Computed values

compound & space group & case & functional & remark & result \\
\hline
MoSi2 & I4/mmm, no. 139 & random distribution of B on the Si sublattice, 5.8 defects per 100 lattice sites, i.e. 9% of the Si sublattice & DFT-PBEsol & - & density of states at the Fermi level 0.28 states/(eV atom) \\
gaseous FeI3 & - & name: iron triiodide & ωB97X-D3(BJ) & - & distance between the central Fe atom and a coordinating I atom 2.440 Å; angle subtended at Fe by two I atoms 120 degrees \\
amorphous In-Ga-Zn-O (In:Ga:Zn = 1:1:2) & - & In atom (bonded to 5 O; 3.90 Å from the defect) at an O vacancy (charge +2; the missing O was bonded to 2 In and 2 Zn; nearest metals In at 2.0 Å, Zn at 2.4 Å, In at 2.5 Å, Zn at 3.2 Å and Zn at 3.3 Å) & DFT-r2SCAN & such values missed their lab check, which had only other elements; a learned potential made the glass; includes a lasting rearrangement of the glass & C_Q(¹¹⁵In) -334 MHz; asymmetry parameter η of the electric field gradient tensor 0.29 \\
gas-phase dissociation SiH(OEt)⁺ → SiH + OEt⁺ (rearranged) & - & - & ωB97M-V//ωB97X-D3(BJ) & not checked against measurements & ΔE of dissociation at 0 K 2.62 eV \\